The reaction 1/2 Br2(g) → Br(surface) on initially bare Ru(10-10), after adsorbing 8.7 Br per nm² (0.92 nm² cell) was studied in r2SCAN+rVV10 (remark: this method missed its lab check; r2SCAN+rVV10's magnetism here may be an artefact), where its integral reaction energy at this coverage, averaged from zero coverage equals -2.39 eV and its average reaction energy from 6.5 per nm² to this coverage equals -1.91 eV.
The reaction OH(surface) + 1/2 F2(g) → F(surface) + 1/2 O2(g) + 1/2 H2(g) on rearranged form of hydroxylated tetragonal SrTiO3(001), SrO-ended, with OH that bridge two Sr and lattice OH, after replacing 1.7 OH per nm² by F (1.21 nm² cell) was studied in HSE06//r2SCAN+rVV10 (remark: not checked against measurements), where its integral reaction energy at this coverage, averaged from zero coverage equals -1.10 eV.
The reaction HCl(g) → HCl(surface, split or whole) on GaN(10-10) (one OH per top Ga, one H per top N) after HCl adsorption of 2.0 nm⁻² (0.99 nm² cell) was studied in rev-vdW-DF2//r2SCAN+rVV10 (remark: not checked against measurements), where its integral reaction energy at this coverage, averaged from zero coverage equals -1.10 eV and its average reaction energy from 1.0 per nm² to this coverage equals -0.76 eV.
Within r2SCAN+rVV10, the reaction H(surface) + 1/2 Br2(g) → Br(surface) + 1/2 H2(g) on diamond(100)-(2×1), with one H on each dimer atom, after replacing 15.8 H per nm² by Br (1.01 nm² cell) (remark: this method missed its lab check on metals; a rebuilt layer, which a real surface needn't reach) is found to have an integral reaction energy at this coverage, averaged from zero coverage of 1.59 eV.
Within rev-vdW-DF2//r2SCAN+rVV10, the reaction 1/2 F2(g) → F(surface) on TaN(100) slab (cubic polymorph), initially bare, with F surface coverage of 2.6 atoms per square nanometre (0.77 nm² cell) (remark: not checked against measurements; the starting surface has a lower form) is found to have an integral reaction energy at this coverage, averaged from zero coverage of -4.58 eV and an average reaction energy from 1.3 per nm² to this coverage of -4.56 eV.
The reaction 1/2 N2(g) → N(surface) on N/W(110) with 10.6 N atoms nm⁻² adsorbed on the originally clean surface (0.85 nm² cell) was studied in r2SCAN+rVV10 (remark: this method missed its lab check; a rebuilt layer, which a real surface needn't reach), where its integral reaction energy at this coverage, averaged from zero coverage equals -1.73 eV and its average reaction energy from 7.1 per nm² to this coverage equals -1.14 eV.
Within HSE06//r2SCAN+rVV10, the reaction HF(g) → HF(surface, split or whole) on fluorinated anatase TiO2(101), with 5.2 terminal F and 5.2 bridging F per nm², after adsorbing 0.9 HF per nm² (1.16 nm² cell) (remark: not checked against measurements) is found to have an integral reaction energy at this coverage, averaged from zero coverage of -0.06 eV.
Within r2SCAN+rVV10, the reaction 1/2 Cl2(g) → Cl(surface) on bare In0.5Ga0.5As(110) following chlorine adsorption, 1.4 × 10¹⁴ cm⁻² Cl added (1.46 nm² cell) (remark: this method missed its lab check on metals; a rebuilt layer, which a real surface needn't reach; the alloy is an ordered stand-in) is found to have an integral reaction energy at this coverage, averaged from zero coverage of -1.79 eV.
The reaction N(g) → N(surface) on rearranged bare-surface C54-TiSi2(001) with 7.7 N atoms per nm² adsorbed (1.57 nm² cell) was studied in rev-vdW-DF2//r2SCAN+rVV10 (remark: not checked against measurements; a rebuilt layer, which a real surface needn't reach), where its integral reaction energy at this coverage, averaged from zero coverage equals -6.62 eV.
The reaction 1/2 O2(g) → O(surface) on bare InP(110) following oxygen adsorption, 2.0 × 10¹⁴ cm⁻² O added (1.47 nm² cell) was studied in r2SCAN+rVV10 (remark: this method missed its lab check on metals; a rebuilt layer, which a real surface needn't reach), where its integral reaction energy at this coverage, averaged from zero coverage equals -2.87 eV and its average reaction energy from 0.7 per nm² to this coverage equals -3.45 eV.
The reaction O(g) → O(surface) on O adsorbed at 6.3 per nm² on Ge(100)-(2×1) with one H terminating each dimer atom (1.28 nm² cell) was studied in HSE06//r2SCAN+rVV10 (remark: r2SCAN+rVV10 missed its lab check on metals; a rebuilt layer, which a real surface needn't reach), where its integral reaction energy at this coverage, averaged from zero coverage equals -5.29 eV.
The reaction Cl(g) → Cl(surface) on initially clean Si(111)-(2×2) adatom–rest-atom surface after adsorption of 10.4 Cl atoms per nm² (1.53 nm² cell) was studied in HSE06//r2SCAN+rVV10 (remark: r2SCAN+rVV10 missed its lab check on metals; a rebuilt layer, which a real surface needn't reach), where its integral reaction energy at this coverage, averaged from zero coverage equals -3.62 eV.
The reaction O(surface) + F2(g) → 2 F(surface) + 1/2 O2(g) on surface obtained from bare rutile SnO2(110) by removing 0.8 O per nm² and incorporating 2 F for every O lost (1.29 nm² cell) was studied in RPBE//r2SCAN+rVV10 (remark: not checked against measurements; sensitive to the slab's thickness), where its integral reaction energy at this coverage, averaged from zero coverage equals -4.54 eV.
Within r2SCAN+rVV10, the reaction 1/2 O2(g) → O(surface) on O/Rh(111) with 24.1 O atoms nm⁻² adsorbed on the originally clean surface (0.75 nm² cell) (remark: this method missed its lab check; a rebuilt layer, which a real surface needn't reach; r2SCAN+rVV10's magnetism here may be an artefact) is found to have an integral reaction energy at this coverage, averaged from zero coverage of -1.41 eV and an average reaction energy from 16.1 per nm² to this coverage of -1.23 eV.
The reaction F(g) → F(surface) on F/Ir(100) with 20.4 F atoms nm⁻² adsorbed on the originally clean surface (1.18 nm² cell) was studied in RPBE//r2SCAN+rVV10 (remark: r2SCAN+rVV10 missed its lab check; a rebuilt layer, which a real surface needn't reach), where its integral reaction energy at this coverage, averaged from zero coverage equals -2.90 eV.
The reaction 1/2 Br2(g) → Br(surface) on Br/Mo(211) with 4.1 Br atoms nm⁻² adsorbed on the originally clean surface (0.97 nm² cell) was studied in rev-vdW-DF2//r2SCAN+rVV10 (remark: r2SCAN+rVV10 missed its lab check; r2SCAN+rVV10's magnetism here may be an artefact), where its integral reaction energy at this coverage, averaged from zero coverage equals -3.06 eV and its average reaction energy from 2.1 per nm² to this coverage equals -3.08 eV.